Simulation summary

Formula, Space group, Theory, Remark, Result
cubic strontium molybdate(IV), -, DFT (PBE), -, DOS within ~0.2 eV of EF 0.373 states/eV per atom
CoGe2Ti, P4/mmm, SCAN, doubtful: it includes the strain energy of another functional's geometry, formation energy -0.3 eV per atom